At the rev-vdW-DF2 level, the band of the bend of NH bonded to C and Si (the lower in wavenumber of 2 such; one mode per cell) at the reacting site before the step O-H* + O-SiH2(NHtBu)* → (O)2SiH2* + tBuNH2 (earlier: SiH2(NHtBu)2 binds at O-H and loses NHtBu as tBuNH2) on amorphous InGaZnO4 with 6.9 OH per nm² (1.2 nm² cell) (remark: not checked against measurements; one small patch, and a learned potential made the glass) shows an IR intensity per cell from the dynamic dipole normal to the surface of 0.8 km/mol.
At the rev-vdW-DF2 level, the band of the Si-O stretch of OH bonded to Si (mixed with the motion of the slab's own bonds; the lower in wavenumber of 2 such; 2 modes per cell) at the reacting site after the step O-SiMe3* + SiCl4 → O-SiCl3* + SiMe3Cl (earlier: SiMe3(NMe2) binds at O-H and loses NMe2 as HNMe2) on hydroxylated (101) face of α-cristobalite SiO2 with 4.9 OH nm⁻² present as single silanols (1.6 nm² cell) (remark: not checked against measurements; the product may have lower forms) shows an IR intensity per cell from the dynamic dipole normal to the surface of 33 km/mol.